Compound; Space group; Theory; Result
spinel manganese dioxide; -; r2SCAN+U; "B/G 1.49; longitudinal sound velocity 6.96 km/s; transverse wave speed c_T 4.15 km/s; Debye velocity 4.59 km/s; Debye temperature T_D 616 K; lower limit of lattice thermal conductivity 1.7 W m-1 K-1"
Ag2ZnBr4; I-42m; r2SCAN+rVV10 shifted to the HSE06 gap; "photon energy hν at the 1 per micron onset of direct absorption 3.27 eV; theoretical energy difference ΔE (absorption onset minus band gap) 0.03 eV; photon energy hν at the 10 per micron onset of direct absorption 4.82 eV; absorption coefficient at 589 nm from direct transitions 0.00 per μm; ideal solar cell efficiency for a 0.5 μm thick absorber with direct absorption only 2.3 %"